DFT results

Within r2SCAN, a peroxide defect formed by hole self-trapping (charge state +2) in a-InGaZnO4 (on atoms within a few Å of an O site at the top of the valence band, originally bonded to Zn at 1.97 Å, Ga at 1.99 Å, In at 2.13 Å, Zn at 2.16 Å) (remark: a learned potential made the glass; not checked against measurements, and a related check on crystals missed; one site in one model) is found to have a transition level below conduction band (+2/0) of 1.36 eV and a transition level above valence band (+2/0) of 0.07 eV.